{"compound": "Sb2TaVO8", "space_group": "Cm", "method": "HSEsol", "remark": "doubtful: it includes the strain energy of another functional's geometry", "ΔE_mix vs. Cmc21 SbVO₄ and Cmc21 SbTaO₄ [meV per atom]": 14.76}